DFT results

At the r²SCAN level, the (100) surface of ZnNi₂O₃(O₂) (C2/m) (Zn termination above O) shows a work function of 4.74 eV.

At the r²SCAN level, a (001)-oriented Sc₂Rh₅P₂ surface (P4/mmm) (P termination above 2 Rh) shows a work function of 5.28 eV.

At the r²SCAN level, a (100)-oriented Nb₄WMo₃ surface (P4/mmm) (4 Nb termination above WMo₃) shows a work function of 3.77 eV.

According to r²SCAN, the (10-11) surface of CrNb3S6 (P6322) (ending in S over Nb, S, S, Nb, S and Cr) has a work function of 4.48 eV.

According to r²SCAN, a (101̄0)-oriented Sc₃AuGa₅ surface (P6̄2m) (Sc termination above Ga) has a work function of 3.68 eV.

According to r²SCAN, a (011)-oriented BaO₃ surface (Aea2) (half a layer of O termination above half a layer of Ba and O) has a work function of 4.11 eV.

According to r²SCAN, the (10-10) surface of BaAgZn (P-6m2) (ending in half a plane of Zn over Ba) has a work function of 2.94 eV.

According to r²SCAN, a (100)-oriented LaPtAl surface (Pnma) (La termination above Al) has a work function of 2.46 eV.